Calculated properties

Ag2CaGeS4 (100) (I222), 6.8 Å film; GGA-PBEsol; electron affinity 4.29 eV